{"formula": "tetragonal AgAuIn2S4", "sg": "I-4, tetragonal", "xc": "r²SCAN", "lowest zone-center optical phonon frequency (negative if imaginary) [cm^-1]": -27.40}
{"formula": "orthorhombic Co2InB2", "sg": "Cmmm, orthorhombic", "xc": "PBEsol", "calculated energy band gap [eV]": 0.00}